First-principles data

the study of adsorption in BEEF-vdW (on RPBE's structures) gives a ThAg8Al4(110) slab in I4/mmm, #139 a BEEF-vdW uncertainty in the adsorption energy of CO of 0.15 eV.

PET-MAD, in a cluster expansion on structures that the potential relaxed and DFT didn't predicts that chalcopyrite MgSnAs2 in I-42d, #122 (pair: Mg Sn) has a critical temperature for disordering predicted by a machine-learned interatomic potential's cluster expansion of 1040 K, a complete disordering temperature (MLIP-based cluster expansion) of 1080 K, a proportion of antisites at 1000 K predicted by a cluster expansion of machine learning interatomic potential energies of 4.2 % and an ordering energy ΔE_ord (CE trained on ML potential energies) of 61 meV atom⁻¹.

r2SCAN+rVV10 gives SnTe2 in I4/mcm, #140 a D_calc of 6.55 g/cm³, a formation energy with respect to competing phases of 87 meV atom⁻¹, a cohesive energy of the solid of 2.90 eV per atom and a DOS at the Fermi level of 0.07 per eV per atom.

r²SCAN gives Ag3AuCd in Cm, #8 a shear modulus of elasticity of 28 GPa and a Young's modulus of elasticity of 77 GPa.

r²SCAN gives UPt8 in I4/mmm, #139 a shear modulus of elasticity of 50 GPa and a Young's modulus of elasticity of 141 GPa.

r²SCAN predicts that Ag2GaAlTe4 in I-4, #82 has a V/N of 30.7 Å³ per atom.

the study of a defect (r2SCAN, along one configuration coordinate) predicts that substitutional N on the O site in Li2TaNbO6 in R3, #146 has a Huang-Rhys factor of the defect of 19.4 and a room-temperature spectral width of the acceptor emission of 0.721 eV.

r2SCAN+rVV10 gives Cu2MgZrSe4 in I-42m, #121 a formation enthalpy of -0.89 eV per atom.

r²SCAN predicts that Ca2BiVO6 in Cmc21, #36 has a D_calc of 4.93 g/cm³, a formation energy with respect to competing phases of -41 meV atom⁻¹ and a cohesive energy of the solid of 5.50 eV per atom.

r2SCAN+rVV10 predicts that LaNi in Cmcm, #63 has a shear modulus of elasticity of 14 GPa and a Young's modulus of elasticity of 39 GPa.

r2SCAN+rVV10 gives OF2 in Pnma, #62 a magnetic moment of 0.00 Bohr magnetons per atom.

r²SCAN gives CaLaAuSi3 in P6/mmm, #191 a V/N of 21.9 Å³ per atom.

r²SCAN gives Nb2Ge in Pnma, #62 a D_calc of 8.35 g/cm³, a formation energy with respect to competing phases of -16 meV atom⁻¹, a cohesive energy of the solid of 6.08 eV per atom and a DOS at the Fermi level of 0.37 per eV per atom.

PBEsol gives a Sc6Mg2C(331) slab in Fm-3m, #225 a work function of 3.60 eV.

HSE06 with independent particles, at long wavelengths predicts that GdVO4 in I41/a, #88 (wavelength: 589) has a n(0) (HSE06, IPA) of 2.13 and a static-limit birefringence Δn(0) at the HSE06 independent-particle level of 0.097.

r²SCAN gives a pyrochlore Sc2Si2O7(110) slab in Fd-3m, #227 a surface energy σ of 1.36 J/m^2.

r²SCAN predicts that PdSc7B24O48 in P1, #1 has a calculated E_gap of 1.19 eV.

a hydrogen-like model (on r2SCAN's band mass) predicts that the Cu self-interstitial in CuHg2BSe4 in I-4, #82 (remark: a hydrogen-like estimate) has a HSE06 donor ionization energy of 0.00 eV and a deepest defect energy level above the VBM or below the CBM, whichever is closer (DFT-HSE06) of 0.00 eV.

PBEsol gives MgZr3O in Cmcm, #63 a V/N of 18.1 Å³ per atom.

LDA against the same mixture relaxed again gives Cr4Al13Si4 in F-43m, #216 (compare: mixture) a formation energy with respect to competing phases (LDA) of -115 meV atom⁻¹.

r²SCAN predicts that La2(CN2)3 in C2/m, #12 has a shear modulus of elasticity of 30 GPa and a Young's modulus of elasticity of 80 GPa.

the study of a defect (r2SCAN, against HSE06's band edges) gives interstitial O in FeSi-type RuSi in P213 an E_form (mid-gap Fermi level, growth conditions favoring the defect) of 4.63 eV and an energy to form the interstitial from its elemental reservoir at a mid-gap Fermi level of 0.76 eV.

r²SCAN predicts that La4Pd8Au16H in P4/mmm, #123 (nonmagnetic calculation) has a formation enthalpy of -0.52 eV per atom.

r²SCAN predicts that a LiTiCoSi(110) slab in F-43m, #216 has a r2SCAN E_ads(H2, molecular) of -0.06 eV.